First-principles data

When PbSnS2 (space group Cm) is calculated with vdW-DF3-opt2, the exfoliation energy is 31.8 meV/Å². We ran r²SCAN+U on interstitial Cu in WMoO6 (space group P21/c) (remark: may include the filling of a band) and found that its binding energy of one added Cu atom is -0.71 eV. When TmCu3I3Cl3 (space group C2/m) is calculated with r2SCAN, the density is 4.75 g/cm³ and the energy above competing phases is 19 meV/atom. When La6Zr3N10 (space group C2/m) is calculated with r2SCAN, the density is 6.47 g/cm³, the energy above competing phases is 64 meV/atom and the cohesive energy is 6.25 eV/atom. When Li2ZnSnTe4 (space group I-4) is calculated with HSE06, the theoretical band gap is 1.80 eV. When Cs2CaMgCl6 (space group Fm-3m) is calculated with r²SCAN+rVV10, the bulk modulus is 34 GPa. We ran r2SCAN on Sr2MgRuSi2 (space group P4/nmm) and found that its shear modulus is 39 GPa and its Young's modulus is 93 GPa. When Si2OCl6 (space group P21/c) is calculated with r²SCAN+rVV10, the volume is 26.5 Å³ per atom. When AcSCl (space group Pbca) is calculated with r²SCAN+rVV10, the formation energy is -2.71 eV per atom. When KMnW2O8 (space group P-1) is calculated with r2SCAN, the formation energy is -2.29 eV per atom. We ran r²SCAN+rVV10 on Ca4Y2WO8F4 (space group P-1) and found that its net magnetic moment is 0.00 μB per atom. We ran r2SCAN on SrPdSi (space group P213) and found that its net magnetic moment is 0.00 μB per atom.